Calculated properties

Within r2SCAN, monoclinic CaFe5As3 (P2_1/m, no. 11) is found to have a largest local moment of 3.15 μ_B, a spontaneous magnetization of 0.31 T, an absolute DOS spin polarization at EF of 15 % and an energy advantage of parallel spin alignment over the best alternative arrangement of -56 meV per magnetic atom. hexagonal Sc3Zr2Sb3 (P6_3/mcm, no. 193) was studied in PBE, where its calculated band gap equals 0.00 eV. trigonal bismuth sulfide (P-3m1, no. 164) was studied in an optimally tuned hybrid (PBE-based, with a spin-orbit correction), where its min. direct gap minus Eg (optimally tuned hybrid DFT) equals 0.01 eV. Within r2SCAN+rVV10, NaRhS2 (R-3m) is found to have a magnetic moment per atom of 0.00 μB per atom. hexagonal TaBS (P6_3/mmc, no. 194) was studied in r2SCAN+rVV10, where its formation energy from the elements equals -1.06 eV atom⁻¹. Within r2SCAN, rhombohedral Nb2MnCo2Ga (R-3m, no. 166) is found to have a magnetic moment per atom of 0.60 μB per atom. triclinic S2O3Cl4 (P-1, no. 2) was studied in r2SCAN+D4, where its magnetic moment per atom equals 0.00 μB per atom. tetragonal Ti2HgH2 (I4/mmm, no. 139) was studied in rev-vdW-DF2, where its density equals 8.58 g/cc, its E_hull (compound itself excluded from the hull) equals 19 meV per atom and its electronic DOS g(EF) equals 0.75 per eV per atom. cubic antiperovskite Sr3SiO (Pm-3m, no. 221) (no spin) was studied in r2SCAN, where its shear modulus G equals 42 GPa and its Young's modulus equals 100 GPa. monoclinic Rb3ErO3 (C2/m, no. 12) was studied in r2SCAN, where its volume equals 23.5 Å^3/atom. monoclinic MnSb2Se4 (C2/m, no. 12) was studied in r2SCAN+rVV10, where its formation energy from the elements equals -0.47 eV atom⁻¹. Within PBE, Pb2AuI7 (I212121) is found to have a density of 3.41 g/cc, an E_hull (compound itself excluded from the hull) of 53 meV per atom and a cohesive energy per atom of 2.19 eV atom⁻¹. EuRhSi (P4/nmm) was studied in r2SCAN, where its largest local moment equals 6.85 μ_B, its spontaneous magnetization equals 0.00 T, its absolute DOS spin polarization at EF equals 0.0 % and its energy advantage of parallel spin alignment over the best alternative arrangement equals -1 meV per magnetic atom. hexagonal CsScCl3 (P6_3/mmc, no. 194) was studied in HSEsol, where its calculated lowest direct bandgap equals 1.57 eV, its density equals 3.34 g/cc and its E_hull (compound itself excluded from the hull) equals -3 meV per atom. orthorhombic CsCu2Br3 (Cmcm, no. 63) was studied in r2SCAN, where its magnetic moment per atom equals 0.00 μB per atom. Within r2SCAN+rVV10, tetragonal K2Na2SiSe4 (P-4, no. 81) is found to have a formation energy from the elements of -1.15 eV atom⁻¹. Within r2SCAN, under hydrostatic pressure, Ba3Cu2S2F4 (Cmmm) is found to have a hydrostatic bulk modulus of 47 GPa. monoclinic LiSi2BO6 (C2, no. 5) was studied in r2SCAN, where its density equals 2.66 g/cc, its E_hull (compound itself excluded from the hull) equals 43 meV per atom and its cohesive energy per atom equals 6.22 eV atom⁻¹. Within r2SCAN+D4, VBr5 (C2/m) is found to have a lattice energy of 143.3 kJ mol⁻¹. Within r2SCAN, hexagonal La3In (P6_3/mmc, no. 194) is found to have a density of 6.69 g/cc, an E_hull (compound itself excluded from the hull) of -21 meV per atom, a cohesive energy per atom of 3.94 eV atom⁻¹ and an electronic DOS g(EF) of 1.10 per eV per atom. β-lithium gallate was studied in r2SCAN, where its bulk modulus equals 95 GPa. Within PBE, hexagonal Hf5Ga3 (P6_3/mcm, no. 193) is found to have a bulk modulus of 119 GPa. Within PBE, NaHgOBr (Pmma) is found to have a density of 5.33 g/cc, an E_hull (compound itself excluded from the hull) of -18 meV per atom and a cohesive energy per atom of 2.41 eV atom⁻¹. cubic magnesium orthogermanate (Fd-3m, no. 227) was studied in r2SCAN, where its shear modulus G equals 109.1 GPa and its Young's modulus equals 272 GPa. In the lab, it shows a shear modulus of 110 GPa (spinel, single crystal, 298 K). trigonal K3Au(N3)2 (P-3m1, no. 164) was studied in r2SCAN+rVV10, where its density equals 2.90 g/cc, its E_hull (compound itself excluded from the hull) equals 78 meV per atom and its cohesive energy per atom equals 3.72 eV atom⁻¹. elpasolite K2NaInF6 was studied in r2SCAN, where its volume equals 15.6 Å^3/atom. rhombohedral calcium ferrate(IV) (R3, no. 146) was studied in r2SCAN, where its calculated lowest direct bandgap equals 0.64 eV. NiSe (P63/mmc) was studied in r2SCAN, where its formation energy from the elements equals -0.32 eV atom⁻¹. As measured, NiSe (phase not stated) has a formation enthalpy of -74.9 kJ/mol, or -0.388 eV/atom (298 K). hexagonal ordered Na0.5Li0.5OsO3 (P-62c, no. 190) was studied in r2SCAN, where its volume equals 12.3 Å^3/atom. Within G₀W₀@r2SCAN, before the exciton, orthorhombic KVO3·H2O (Pnma, no. 62) is found to have a one-shot GW bandgap before subtracting the exciton binding energy of 5.62 eV. Li4Ti3O8 (F222) was studied in r2SCAN+U, where its calculated lowest direct bandgap equals 2.69 eV. tetragonal LuNiC (P4_2/mmc, no. 131) was studied in r2SCAN, where its calculated band gap equals 0.00 eV.